First-principles data

We ran HSE06 on the neutral hydrogen interstitial in RuCs2Cl2Br4 (I4/mmm, No. 139) (36 atoms/cell) and found that its net spin magnetisation per cell is 7 μB and its highest spin magnetic moment among all atomic sites is 1.648 μB. When ScRhCu4 (F-43m) is calculated with r2SCAN, the cell parameter a is 6.815 Å. We ran r2SCAN on arsenic substituting for phosphorus (site 1 of 2) in HfY5P6 (C2/m, No. 12) (sublattice concentration 1/18) and found that its substitutional energy is 0.20 eV. We ran r2SCAN on a neutral Nb-on-Mo antisite (next to 6 As, 3 Mo and 2 Nb) in NbMo3As6 (Cm) (30-atom cell, from the pure elements) and found that its formation enthalpy is -0.55 eV. We ran r2SCAN on iridium substituting for platinum (next to 8 Pt and 4 Zn) in ZnPd2Pt5 (I4/mmm, No. 139) (sublattice concentration 1/25) and found that its substitutional energy is 0.40 eV. When K3TiNb2O9 (P-3m1) is calculated with mBEEF, the average DOS within approximately ±0.4 eV of the Fermi level is 0.387 states/eV per atom. When tin substituting for iron in Al3Fe2Si (Fd-3m, No. 227) (sublattice concentration 1/8) is calculated with r2SCAN, the substitutional energy is 3.48 eV. We ran PBEsol on a neutral manganese-on-cobalt antisite defect (site 2 of 3) in Ga6Co5Mn (Immm, No. 71) (24 atoms/cell) (remark: doubtful) and found that its mean outward displacement of first-shell atoms from the defect site is -0.003 Å and its maximum change in position of a host atom is 0.056 Å. We ran SevenNet-l3i5 (machine-learned potential) on RuCr3V3Mn (Pmmm, No. 47) and found that its θ_D from elastic constants is 406.4 K. When Rh3Nb2Mg (P4/mmm, No. 123) is calculated with PET-OMAD-S (machine-learned potential) (remark: without LO-TO splitting), the highest-frequency Γ mode without LO–TO splitting is 290 cm⁻¹. When the CuSrGe (11-20) surface (P63/mmc, No. 194) (4.1 Å slab) is calculated with r2SCAN+SOC (remark: doubtful: it includes the strain energy of another functional's geometry), the surface energy per unit area is 0.97 J m⁻². We ran r2SCAN+D3(BJ)-ATM on a neutral vacancy on the titanium sublattice in Al2TiCl8 (C2/c, No. 15) (44-atom host supercell, chemical potentials taken from the elemental phases) (remark: doubtful: it includes the strain energy of another functional's geometry) and found that its formation enthalpy is 2.24 eV. We ran r2SCAN on AmRbO2F2 (R-3m, No. 166) and found that its highest spin magnetic moment among all atomic sites is 3.530 μB. When the actinium oxychloride (100) surface (P4/nmm, No. 129) (10.5 Å slab) is calculated with r2SCAN, the surface energy per unit area is 0.78 J m⁻². We ran r2SCAN-L on Sn substituting for Ga in Zr3Ru4Ga (R-3m) (1 in 4) (remark: doubtful: it includes the strain energy of another functional's geometry) and found that its substitutional energy is 0.04 eV. We ran HSEsol on Co substituting for Cu in FeCu2Al4 (I4/mmm) (25% Co) and found that its average DOS within approximately ±0.4 eV of the Fermi level is 0.233 states/eV per atom, its spin polarization near E_F is -23.91 %, its net spin magnetisation per cell is 4.604 μB and its highest spin magnetic moment among all atomic sites is 2.006 μB.